First-principles data

Compound  Space group  System  Method  Remark  Result
the first transition state in the aqueous cleavage of the Si-Ge bond of Si(GeH3)3-GeH3 (a cluster model of SiGe) by F⁻  -  3 further explicit waters, etchant at 1 mol/L, associative path; at this point: Si-F forms  B3LYP-D4/C-PCM  -  Si-Ge distance (bond to the leaving group) 2.391 Å; magnitude of the imaginary frequency 83 cm-1; Si-F distance (forming bond) 2.131 Å; angle between the forming bond and the bond to the leaving group 82 degrees
4H-SiC  -  point defect Co_Si, 4H polytype, charge 0, spin 1/2, on the hexagonal site of Si, about Cs symmetry, nucleus: Si with 4 C at 1.88 to 1.90 Å, 3.06 Å from the atom with the most spin, mean of 4 alike  DFT-HSE06  may be spin-contaminated; the isotropic part lacks core polarization  isotropic ²⁹Si hyperfine coupling a -11.8 MHz; axial ²⁹Si hyperfine coupling b (A∥ = a + 2b) -0.83 MHz
TiC  No. 225  point defect Ag_C, rich limits set by the pure elements or spontaneous vacancies, ignoring other compounds  PBEsol on r²SCAN geometries  not checked against measurements  solution energy (Ti-rich, Ag from bulk Ag) 4.43 eV; solution energy (C-rich, Ag from bulk Ag) 5.09 eV
bare, unpassivated amorphous InGaZnO4  -  surface Zn atom (bonded to 3 O, and to O of the adsorbate; 1.6 Å below the adsorbate-free surface's top heavy atom) beside reacted HCOOH (split into CHO2 (on In and Zn) and H (on O)), coverage 0.86 per nm²  PBEsol ΔSCF on r²SCAN+rVV10 geometries  its lab check passed, but had no case like this; one small patch, and a learned potential made the glass; its calibration, in a metal, may not carry over; other products may be lower  core-level Zn 2p3/2 binding energy (from the vacuum level of the adsorbate-free surface, calibrated to one measured line) 1027.47 eV
a-SiO2 (4.1 OH/nm²)  -  reaction O-[C3H9Si]* + MoCl5 → O-MoCl4* + [C3H9Si]Cl at a full inhibitor layer of (dimethylamino)trimethylsilane (bound by SiMe3(NMe2) + H* → SiC3H9* + C2H7N; 2.8 per nm²), less one molecule per cell,, 1.45 nm² cell, gas at 10 Pa  transition-state theory on HSE06-D3(BJ)//r²SCAN+rVV10  not checked against measurements; an unconfirmed saddle; one patch of a glass that a learned potential made; the slab has a lower form; with estimated vibrations  log10 of the rate constant of the reaction from the adsorbed state in s⁻¹ (400 °C) -2.2
In-Ga-O in the amorphous phase (In:Ga at. ratio 3:1)  -  O atom (bonded to 4 In; 3.47 Å from the defect) at an O vacancy (charge +2; the missing O was bonded to 2 In and 1 Ga; nearest metals In at 2.4 Å, In at 2.5 Å, Ga at 3.0 Å, In at 3.2 Å and Ga at 3.4 Å)  DFT-r2SCAN  such values missed their lab check; a learned potential made the glass  quadrupole coupling C_Q of ¹⁷O 3.64 MHz; field-gradient asymmetry η 0.10
the reaction Mo(CH3NCH2)* → Mo* + CH3NCH2* on Mo(110)  -  -  rev-vdW-DF2  -  Mo-N distance in the transition state (breaking bond) 2.54 Å; magnitude of the transition state's imaginary frequency (rigid slab) 189 cm-1; net Bader charge on the adsorbate in the transition state -0.73 e; zero-point correction to the forward barrier -0.01 eV
alpha-Al2O3  R-3c  Zn migration by the vacancy mechanism, path: the lowest for long-range travel along one line, on Al's site, paired with a vacancy of Al, charge -4  DFT-PBEsol  the pair may not be bound; not checked against measurements  migration barrier 2.25 eV
amorphous carbon hydrogenated to 36 at.% H (model composition C96H54)  -  one triplet O2 molecule, at one cell's bottleneck, in a ring of 17 C atoms, centred 1.63 Å from the nearest atom of the undisturbed glass, closest contact O to H 1.96 Å  r²SCAN+rVV10  the glass is a bond-switching model; the search can miss sites where the gas takes an electron or reacts; a lower path may be missing  length of the hop over the barrier 4.8 Å; largest net move of an atom of the glass in the hop over the barrier 0.3 Å; barrier of that single hop from its shallower side (at coarser settings) 0.72 eV; barrier of that single hop from its deeper side (at coarser settings) 1.17 eV
CH3C adlayer on the Si/Ti-terminated C54-TiSi2(131) surface (a < b < c)  -  1.11 nm² cell  rev-vdW-DF2  not checked against measurements; a forced packing, past saturation  mean formation energy per adsorbate (10.9 per nm², against CH4(g) and H2(g)) 2.29 eV
formation of the [As(HPO4)(OH)2]⁻ anion by H⁺ release from aqueous [As(H2PO4)(OH)2]  -  ligand, in any protonation state: phosphate  DLPNO-CCSD(T)/CBS//B3LYP-D4 plus ωB97M-V/SMD solvation with no outer waters and a literature proton hydration energy  the same calculation in ωB97M-V/SMD missed its lab check; the method's mean absolute error on like measurements is 4.4 log units  pKa at 25 °C 2.4
amorphous In-Ga-Zn oxide (In:Ga:Zn = 1:2:1)  -  O vacancy (charge +1; the missing O was bonded to 3 Ga; nearest metals Ga at 1.7 Å, Ga at 2.7 Å, Ga at 3.2 Å, Zn at 3.3 Å and Zn at 3.4 Å)  HSE06 on r²SCAN geometries  not checked against measurements; a learned potential made the glass; this form is never the stable one in HSE06  standard deviation of the whole ESR pattern from In, Ga and H hyperfine splittings 161.1 mT; standard deviation of the whole ESR pattern from In, Ga and H hyperfine splittings (without the nucleus that adds most) 8.7 mT; participation ratio of the spin (as a share of a cell of about 170 atoms) 0.018
W(110)/a-SiO2/W(110) (+1.8 O/nm²)  -  Si atom (bonded to 4 O at 1.59 to 1.66 Å; 3.0 Å into the amorphous SiO2 from the electrode's outer plane) in a stack  DFT-r2SCAN  one small model of the interface; the stack has a lower, rebuilt form  Bader charge of Si (ground state) 3.36 e; gain of electrons on the atom with a core hole (in the bands within about 1 eV of the Fermi level) 0.02
rutile TiO2  -  (110) film strained 50% of the way to the lattice of SnO2, space group Ima2, the ideal rutile cell's axes a ≤ b  DFT (LDA)  not checked against measurements; the cell is polar, so this may be a frozen ferroelectric's response; its symmetry isn't settled; undoped rutile TiO2 comes out much too soft  ionic polarization from formal charges 33.1 μC/cm²
added oxygen atom in amorphous WN  -  in one cell, at the most stable site, with nearby atoms W 2.08, W 2.10, W 2.12, W 2.18 Å away  DFT-r2SCAN  a learned potential made the glass  Bader charge of O -1.20 e; rough partial volume of O 4.2 Å³; largest displacement of a host atom (one of W) 0.19 Å
CuAl2(111) slab  No. 140  outer planes as cut: Al/Al2/Al/Cu2 at depths of 0.0/0.6/1.2/1.4 Å, axes: 6.0 × 6.0 × 4.9 Å  RPBE//rev-vdW-DF2  not checked against measurements  work function 4.09 eV